[PBEsol on rescaled r2SCAN geometries] Al2 Cu1 in I4/mcm, Ar diffusing interstitially (remark: not checked against measurements; the small cell strains the interstitial, raising its energy; the small cell strains the saddle, raising its energy): migration barrier for diffusion in three dimensions (without zero-point energy) = 1.57 eV, migration barrier for diffusion in three dimensions (with zero-point energy from r2SCAN) = 1.56 eV
[r2SCAN+rVV10 on rescaled r2SCAN geometries] Al2 Au1 in Fm-3m, Cl diffusing interstitially (remark: not checked against measurements; the barrier differs much at the rougher settings that chose the path; reaching this path from the most stable site may cost more): migration barrier for diffusion in three dimensions (without zero-point energy) = 0.33 eV, migration barrier for diffusion in three dimensions (with zero-point energy from r2SCAN) = 0.34 eV
[r2SCAN+rVV10 on rescaled r2SCAN geometries] N1 Ti1 in Fm-3m, He diffusing interstitially (remark: not checked against measurements): migration barrier for diffusion in three dimensions (without zero-point energy) = 0.84 eV, migration barrier for diffusion in three dimensions (with zero-point energy from r2SCAN) = 0.81 eV
[r2SCAN+rVV10 on rescaled r2SCAN geometries] C1 Zr1 in Fm-3m, H diffusing interstitially (remark: not checked against measurements): migration barrier for diffusion in three dimensions (without zero-point energy) = 0.72 eV, migration barrier for diffusion in three dimensions (with zero-point energy from r2SCAN) = 0.56 eV
[RPBE on rescaled r2SCAN geometries] Rh in Fm-3m, He diffusing interstitially (remark: not checked against measurements): migration barrier for diffusion in three dimensions (without zero-point energy) = 0.18 eV, migration barrier for diffusion in three dimensions (with zero-point energy from r2SCAN) = 0.14 eV
[RPBE on rescaled r2SCAN geometries] Al1 Os1 in Pm-3m, F diffusing interstitially (remark: not checked against measurements): migration barrier for diffusion in three dimensions (without zero-point energy) = 0.41 eV, migration barrier for diffusion in three dimensions (with zero-point energy from r2SCAN) = 0.40 eV
[RPBE on rescaled r2SCAN geometries] Ru1 Si1 in Pm-3m, B diffusing interstitially (remark: not checked against measurements): migration barrier for diffusion in three dimensions (without zero-point energy) = 1.49 eV, migration barrier for diffusion in three dimensions (with zero-point energy from r2SCAN) = 1.45 eV
[DFT (r2SCAN)] Al2 Pt1 in Fm-3m, H diffusing interstitially (remark: not checked against measurements; the saddle has a very soft mode, so its vibrations are rough): migration barrier for diffusion in three dimensions (with zero-point energy) = 0.20 eV
[r2SCAN+rVV10 on rescaled r2SCAN geometries] Mo in Im-3m, S migration by the interstitial mechanism (remark: not checked against measurements; the barrier differs much at the rougher settings that chose the path): migration barrier for diffusion in three dimensions (without zero-point energy) = 0.26 eV, migration barrier for diffusion in three dimensions (with zero-point energy from r2SCAN) = 0.24 eV
[RPBE on rescaled r2SCAN geometries] W in Im-3m, N diffusing interstitially (remark: the same calculation in r2SCAN missed its lab check on diffusivities): migration barrier for diffusion in three dimensions (without zero-point energy) = 0.72 eV, migration barrier for diffusion in three dimensions (with zero-point energy from r2SCAN) = 0.70 eV
[PBEsol on rescaled r2SCAN geometries] TiSi2 in Fddd, O migration by the interstitial mechanism (remark: not checked against measurements; reaching this path from the most stable site may cost more): migration barrier for diffusion in three dimensions (without zero-point energy) = 0.56 eV, migration barrier for diffusion in three dimensions (with zero-point energy from r2SCAN) = 0.53 eV
[DFT (r2SCAN)] Pd in Fm-3m, Cl migration by the interstitial mechanism (remark: not checked against measurements; run without spin, though r2SCAN would give the crystal moments): migration barrier for diffusion in three dimensions (without zero-point energy) = 0.37 eV, migration barrier for diffusion in three dimensions (with zero-point energy) = 0.36 eV
[DFT (r2SCAN)] Ti in P63/mmc, H diffusing interstitially (remark: this method missed its lab check on activation energies): migration barrier for diffusion in three dimensions (without zero-point energy) = 0.55 eV, migration barrier for diffusion in three dimensions (with zero-point energy) = 0.57 eV
[DFT (r2SCAN)] Ni2Al3 in P-3m1, H migration by the interstitial mechanism (remark: not checked against measurements): migration barrier for diffusion in three dimensions (without zero-point energy) = 0.66 eV, migration barrier for diffusion in three dimensions (with zero-point energy) = 0.63 eV
[DFT (r2SCAN)] Ir in Fm-3m, H diffusing interstitially (remark: this method missed its lab check on activation energies): migration barrier for diffusion in three dimensions (without zero-point energy) = 0.32 eV, migration barrier for diffusion in three dimensions (with zero-point energy) = 0.45 eV
[PBEsol on rescaled r2SCAN geometries] Al1 Ni1 in Pm-3m, F diffusing interstitially (remark: not checked against measurements): migration barrier for diffusion in three dimensions (without zero-point energy) = 0.23 eV, migration barrier for diffusion in three dimensions (with zero-point energy from r2SCAN) = 0.21 eV